crystal; symmetry; theory; remark; mixing energy relative to MgRhZn and LiRhZn in the Amm2 structure [meV/atom]
LiMg3Rh4Zn4 intermetallic; Cm; HSE12+SOC; doubtful: it includes the strain energy of another functional's geometry; 14.08
LiMgRh2Zn2 intermetallic; P1; r2SCAN+SOC; doubtful: it includes the strain energy of another functional's geometry; 2.305